Q: What does RPBE//rev-vdW-DF2 give for CH on Si-precovered (15.3 nm⁻²) Ni-terminated δ-Ni2Si(100), b<a<c (slab area 1.05 × 10⁻¹⁴ cm² per cell) (remark: the same calculation in rev-vdW-DF2 missed its lab check on clean surfaces)?
A: The formation energy ΔE_f with respect to gaseous CH4 and H2 is 0.91 eV and the change in adsorption energy relative to the clean surface (positive = weaker binding) is -1.07 eV.

Task: estimate the RPBE//r2SCAN+rVV10 result for the etch step (*Ge)3GeBr + Br(g) → (*Ge)2GeBr2 + *Ge• (Br• breaking the Ge-Ge back bond) on H-terminated Ge(111) with one H per top-layer Ge atom (periodic surface cell, 1.25 nm² in area) (remark: not checked against measurements; its electronic state is in doubt; without the halogen atom's spin-orbit coupling).
Answer: energy of the product relative to the separated reactants -0.20 eV

Task: estimate the binary-encounter-Bethe (BEB) theory on G0W0 levels//ωB97X-D3(BJ) result for gaseous NbCl4(SMe) (name: tetrachloro(methanethiolato)niobium) (remark: not checked against measurements).
Answer: Maxwellian-averaged ionization rate coefficient at an electron temperature of 2 eV 5.8e-16 m³/s, Maxwellian-averaged ionization rate coefficient at an electron temperature of 3 eV 5.2e-15 m³/s, Maxwellian-averaged ionization rate coefficient at an electron temperature of 5 eV 3.6e-14 m³/s and Maxwellian-averaged ionization rate coefficient at an electron temperature of 10 eV 1.9e-13 m³/s

Task: estimate the r2SCAN+rVV10 result for a top Mn atom (originally bonded to 5 Cl) carrying 1 HCOO (the surface has 1 Cl fewer) on MnCl2(10-14) (periodic surface cell, 1.58 nm² in area).
Answer: Bader charge on Mn 1.45 e, summed ligand Bader charge -0.79 e, distance the Mn atom is displaced outwards 0.27 Å, shortest Mn-surface bond distance, d_min 2.38 Å and number of remaining Mn–surface bonds 4

Task: estimate the HSE06 ΔSCF on r2SCAN+rVV10 geometries result for an F atom (bonded to C; F-C 1.37 Å) of intact adsorbed hexafluorobutadiene on clean monoclinic HfO2(-111) surface (0.76 nm⁻² coverage) (remark: not checked against measurements; at best metastable, as a reacted form is lower).
Answer: F 1s XPS chemical shift with respect to the F atom of gas-phase C4F6 that is bound to C and lies 1.31 Å from its non-hydrogen neighbour -3.43 eV

Q: What does HSE06 hybrid DFT give for the complex formed by N substituting for O and Hf substituting for Si in low quartz (SiO2) (charge +1, spin 1, about C1 symmetry, nucleus: Hf with 5 O at 1.88 to 2.86 Å and 1 N at 2.33 Å, part of the defect, 2.33 Å from the atom with the most spin) (remark: the isotropic part lacks core polarization)?
A: The isotropic component of the ¹⁷⁷Hf hyperfine tensor is -21.3 MHz and the ¹⁷⁷Hf dipolar HFC A_dip (A∥ = A_iso + 2A_dip) is -0.44 MHz.

Q: What does DD-PBE0 give for F_O in low-density a-InGaZnO4 (5.53 g/cm³) (remark: a learned potential made the glass; not checked against measurements; a lower hop is often missed; one hop doesn't show how mobile it is; the sites that gave a value needn't be typical)?
A: The standard deviation across sites of the lowest single-hop activation energy of F, charge +1 is 0.59 eV.

Q: What does r2SCAN+rVV10 give for interstitial F at the coincidence interface of B20 CoSi(001) with two sheets of graphene (1 solute atom/0.77 nm², supercell matching 4:15 surface cells, rotation θ = 15°, ε(graphene) = 0.8%, -3%) (remark: not checked against measurements; an idealized interface, with no sites tried inside the graphene; r2SCAN probably overstates its magnetism; may not be fully relaxed; the host has moments that may be an artifact; the interface was relaxed in a higher electronic state)?
A: The free-surface segregation energy from an interstitial site in bulk CoSi (negative if bound) (solute on the graphene fracture surface) is -3.26 eV.